Simulation summary

Calculations on lithium tantalate (R3c) (LiNbO3-type structure, in biaxial tension in (11-20), equal strains in the plane, free along its normal) with r2SCAN (remark: past the first instability in r2SCAN) yield a bond distance r_Li–O (bond with the largest elongation, ε_biaxial = 8%) of 2.575 Å, a bond distance r_Li–O (bond with the largest elongation, ε_biaxial = 10%) of 2.810 Å, a bond distance r_Li–O (bond with the largest elongation, ε_biaxial = 12%) of 2.982 Å, a bond distance r_Li–O (bond with the largest elongation, ε_biaxial = 14%) of 3.132 Å, a bond distance r_Li–O (bond with the largest elongation, ε_biaxial = 15.2%) of 3.210 Å and a bond distance r_Li–O (bond with the largest elongation, ε_biaxial = 16%) of 3.278 Å.